MnCr2SiSe6 (R3), -2% biaxial strain in the (0001) plane
functional: HSE06
volume: 20 Å³/atom